Simulation summary

| Formula | Case | Functional | Remark | Result |
|---|---|---|---|---|
| the aqueous cleavage of the Si-N bond of SiF3-NHSiH3 (a cluster model of silicon nitride) by water | 2 further explicit waters, in pure water, associative path | LC-ωPBE-D3(BJ)/SMD//B3LYP-D4 | this method missed its lab check | reactant-complex free energy at 25 °C, referenced to the free reactants 22.4 kJ mol⁻¹; Gibbs free energy of the first transition state (Si-O bond formation) relative to the separated reactants at 25 °C 28.5 kJ mol⁻¹; G_rel of the 1st intermediate (adduct, T = 25 °C, referenced to separated reactants) 5.8 kJ mol⁻¹; Gibbs free energy change ΔG on going from the separated reactants to the second TS (Si–O bond formation) at 25 °C 44.5 kJ mol⁻¹; G_rel of intermediate 2 (adduct, 25 °C, reference: reactants at infinite separation) 41.8 kJ mol⁻¹; Gibbs energy of the third activated complex (breaking of the Si-O bond and transfer of H) minus that of the separated reactants at 25 °C 43.2 kJ mol⁻¹ |
| amorphous InGaZnO_x (In/Ga/Zn molar ratio 10/1/1) | O atom (bonded to 2 In, 1 Ga and 1 Zn; 2.91 Å from the defect) at an O vacancy holding one H (charge -1; as H on metal; the missing O was bonded to 2 In and 1 Ga; nearest metals In at 1.6 Å, In at 2.1 Å, Ga at 2.4 Å, Zn at 3.6 Å and In at 3.9 Å) | r2SCAN | not checked against measurements; a learned potential made the glass; it may ionize in a larger cell; metals trap two of the electrons, and in HSE06 such forms are almost never as stable as charge +1; without the cell's charged background, about 0.2 eV higher per unit of positive charge; with the core hole its sign may differ | initial-state oxygen 1s core-electron binding energy minus its mean value in the film without defects 0.34 eV; defect-induced initial-state shift in the O 1s binding energy of the same atom -0.25 eV |
| amorphous SiO2 with 4.1 F per nm² | C atom (bonded to 3 H and O) of intact adsorbed Hf(MeCp)2Me(OMe), coverage 0.69 per nm² | PBEsol ΔSCF on r²SCAN+rVV10 geometries | not checked against measurements; one small patch, and a learned potential made the glass; the surface is metastable, as it has a lower form; partly dissociated, with a bond stretched by over 18% | core-level C 1s binding-energy shift (relative to C bonded to 3 H and O in gaseous Hf(MeCp)2Me(OMe)) 0.38 eV |
| gas-phase reaction Sr(Me-amd)2 → Sr(Me-amd) + Me-amd | Me-amd: N,N'-dimethylacetamidinato | a collision-limit estimate on ωB97M-V//PBE0-D3(BJ) | not checked against measurements | log₁₀ of the upper-bound high-pressure-limit rate coefficient in s⁻¹ at 200 °C -23.7; log₁₀ of the upper-bound high-pressure-limit rate coefficient in s⁻¹ at 300 °C -15.9; log₁₀ of the upper-bound high-pressure-limit rate coefficient in s⁻¹ at 400 °C -10.5 |
| beta-N4Si3 | palladium-for-silicon substitution, charge 0, spin 1, about C1 symmetry, nucleus: N with 2 Si at 1.69 Å and 1 Pd at 1.95 Å, 1.95 Å from the atom with the most spin | PBEsol on HSE06 geometries | the ground state is unsure; the sign means little, as η is near 1 | ¹⁴N nuclear quadrupole coupling constant -1.80 MHz |
| B(OH)2-OSi(OH)3 + HF reaction in water (B–O cleavage, borosilicate glass cluster model) | 2 additional explicit H₂O, etchant at 1 mol L⁻¹, alternative pathway (associative) rather than the lowest found | ωB97M-V/SMD//B3LYP-D4 | this method missed its lab check | effective activation Gibbs energy at 25 °C (maximum rise above the lowest preceding minimum, reactants included) 58.0 kJ mol⁻¹ |
| (111) face of bare nickel | ordered monolayer of the alcohol C4H10O (R-OH → RO* + ½ H2, R = butyl), 3.85 molecules per square nanometre, with 1 in the computational cell | optB88-vdW on rev-vdW-DF2 geometries | this kind of calculation missed its lab check; such changes were mostly too negative; noisy by about 0.05 eV | work function change upon coating -1.70 eV |
| HfHF3 + AlH3 → HfH2F2 + AlH2F (gas-phase ligand exchange) | - | collision-limit rate theory on CCSD(T)//ωB97X-D3(BJ) | not checked against measurements; no saddle was found, and the real rate may be far lower; the pair may be trapped as a complex | log10 k∞ at 100 °C (upper limit, k∞ in cm³ molecule⁻¹ s⁻¹) -14.5; log10 k∞ at 200 °C (upper limit, k∞ in cm³ molecule⁻¹ s⁻¹) -13.2; log10 k∞ at 300 °C (upper limit, k∞ in cm³ molecule⁻¹ s⁻¹) -12.4; log10 k∞ at 400 °C (upper limit, k∞ in cm³ molecule⁻¹ s⁻¹) -11.8 |
| polar orthorhombic (Pca21) Hf0.5Zr0.5O2 with Ca on 3.12% of the cation sites and W on 3.12% of the cation sites | σ = 0, single SQS configuration, Hf15Zr15CaWO64 | LDA | not checked against measurements | average high-frequency dielectric constant ε∞ 5.38 |
| amorphous InGaZnO_x (In/Ga/Zn molar ratio 2/1/1) | In atom (bonded to 5 O; 3.98 Å from the defect) at an O vacancy (charge 0; the missing O was bonded to 1 In, 2 Ga and 1 Zn; nearest metals Ga at 1.6 Å, Ga at 1.6 Å, In at 2.2 Å, Zn at 2.4 Å and In at 3.7 Å) | r2SCAN | not checked against measurements; a learned potential made the glass; with the core hole its sign may differ | initial-state indium 1s core-electron binding energy minus its mean value in the film without defects 0.44 eV; defect-induced initial-state shift in the In 1s binding energy of the same atom 0.04 eV |
| the reaction Hacac* → acac* + H* on Co/Si-terminated CoSi2(110) | Hacac: acetylacetone (enol), acac: acetylacetonate | r²SCAN+rVV10//rev-vdW-DF2 | the same calculation in rev-vdW-DF2 missed its lab check | barrier height from the adsorbed reactant to the transition state 0.58 eV; transition-state energy referenced to the vapor-phase reactant -1.32 eV |
| CHC* dissociation into CH* and C* on the Si/Ti-terminated Ti5Si3(0001) surface | - | r²SCAN+rVV10//rev-vdW-DF2 | the same calculation in rev-vdW-DF2 missed its lab check; run without spin, with rev-vdW-DF2's change with spin added; the program warned about an electronic state | barrier height from the adsorbed reactant to the transition state 2.07 eV |